| Crystal | Case | Theory | Remark | Result |
|---|---|---|---|---|
| OH-terminated amorphous TiO2 (4.1 OH nm⁻²) | reaction O-H* + Ru(tmm)(CO)3 → O-Ru(CO)3(tmm·H)* (Ru(tmm)(CO)3 = tricarbonyl(trimethylenemethane)ruthenium) at a full inhibitor layer of aniline (bound by aniline + OH* → C6H6N* + H2O; 2.7 per nm²), surface cell area 1.46 nm² | r2SCAN+rVV10 | not checked against measurements; an unconfirmed saddle; one patch of a glass that a learned potential made | transition-state energy (relative to the separated reactants) 0.73 eV; activation barrier (from the adsorbed state) 1.65 eV; shift of the transition-state energy by the inhibitor (inhibited less uninhibited surface, each at its best site) 0.44 eV |
| W (110), bare | reaction Ru(tmm)(CO)3 → Ru(tmm)(CO)2* + CO* (Ru(tmm)(CO)3 = tricarbonyl(trimethylenemethane)ruthenium) at a full inhibitor layer of (dimethylamino)trimethylsilane (bound by SiMe3(NMe2) → SiC5H14N* + ½ H2; 2.0 per nm²), surface cell area 1.48 nm² | rev-vdW-DF2//r2SCAN+rVV10 | not checked against measurements; the inhibitors move aside, over an unknown barrier; the top may be a constrained point on the way into the layer | transition-state energy (relative to the separated reactants) 1.32 eV; shift of the transition-state energy by the inhibitor (inhibited less uninhibited surface, each at its best site) 6.24 eV |
| Cu (111), bare | reaction Ru(tmm)(CO)3 → Ru(tmm)(CO)2* + CO* (Ru(tmm)(CO)3 = tricarbonyl(trimethylenemethane)ruthenium) at a full inhibitor layer of butanethiol (bound by BuSH → C4H9S* + ½ H2; 6.1 per nm²), surface cell area 1.48 nm² | rev-vdW-DF2//r2SCAN+rVV10 | not checked against measurements; a structure isn't fully relaxed; a surface atom is drawn up, over an unknown barrier; from a constrained structure, not a true saddle; the inhibitors move aside, over an unknown barrier | transition-state energy (relative to the separated reactants) 3.90 eV; activation barrier (from the adsorbed state) 4.17 eV; shift of the transition-state energy by the inhibitor (inhibited less uninhibited surface, each at its best site) 3.97 eV |
| amorphous HfO2 with 6.7 OH per nm² | reaction O-H* + HfCp2Cl2 → O-Hf(C5H5)2Cl* + HCl (HfCp2Cl2 = dichlorobis(cyclopentadienyl)hafnium) at a full inhibitor layer of bis(dimethylamino)dimethylsilane (bound by SiMe2(NMe2)2 + H* → SiC4H12N* + C2H7N; 1.7 per nm²), 1.19 nm² cell | r2SCAN+rVV10 | not checked against measurements; from a constrained structure, not a true saddle; one patch of a glass that a learned potential made | transition-state energy (relative to the separated reactants) 0.73 eV; activation barrier (from the adsorbed state) 1.40 eV; shift of the transition-state energy by the inhibitor (inhibited less uninhibited surface, each at its best site) 1.29 eV |
| OH-terminated amorphous SiO2 (4.1 OH nm⁻²) | reaction [CHO2]* + HfCp(NMe2)3 → NMe2* + [CHO2]Hf(C5H5)(NMe2)2 (HfCp(NMe2)3 = (cyclopentadienyl)tris(dimethylamido)hafnium) at a full inhibitor layer of HCOOH (bound by HCOOH + OH* → CHO2* + H2O; 4.1 per nm²), less one molecule per cell,, surface cell area 1.45 nm² | ωB97M-V//r2SCAN+rVV10 | not checked against measurements; from a constrained structure, not a true saddle; one patch of a glass that a learned potential made; the slab has a lower form | transition-state energy (relative to the separated reactants) -0.57 eV; activation barrier (from the adsorbed state) 0.59 eV |
| a-SiOCN containing 11 at.% H (Si40O40N18C10H14 cell) | reaction Si-C + NH3 → Si-NH2 + H-C of one molecule with one Si-C bond, at a representative 1.86 Å Si–C bond, attacked Si coordinated by 2 O, 1 N and 1 C, leaving C by 2 H and 2 Si at 109°, 110° and 112° to the bond | PBE0-D3(BJ) on r2SCAN+rVV10 geometries | barely checked against measurements; the glass is a bond-switching model; probably about 0.2 eV too low, to judge by coupled cluster on molecules | transition-state energy (relative to the free gas and the empty glass) 1.98 eV; activation barrier (from the molecule's lowest state beside the bond) 2.56 eV |
| OH-terminated amorphous Al2O3 (7.2 OH nm⁻²) | reaction O-[C3H9Si]* + Mo(NtBu)2(NMe2)2 → O-Mo(NtBu)2(NMe2)* + [C3H9Si]NMe2 (Mo(NtBu)2(NMe2)2 = bis(tert-butylimido)bis(dimethylamido)molybdenum) at a full inhibitor layer of (dimethylamino)trimethylsilane (bound by SiMe3(NMe2) + H* → SiC3H9* + C2H7N; 2.7 per nm²), surface cell area 1.11 nm² | r2SCAN+rVV10 | not checked against measurements; one patch of a glass that a learned potential made; the slab has a lower form | transition-state energy (relative to the separated reactants) 1.33 eV; reaction energy (from the separated reactants to the adsorbed products) 0.47 eV; reaction energy (from the separated reactants to the separated products) 0.78 eV |
| Si3N4 in the amorphous state | reaction Si-N + H2S → Si-SH + H-N of one molecule with one Si-N bond, mean value for 3 representative bonds | rev-vdW-DF2 on r2SCAN+rVV10 geometries | barely checked against measurements; a learned potential made the glass; probably about 0.2 eV too low, to judge by coupled cluster on molecules; many such bonds gave no path; at some sites the attacked bond doesn't fully break; at some sites the search may have missed a lower form; at some sites a higher saddle may lie on the way | transition-state energy (relative to the free gas and the empty glass) 4.58 eV |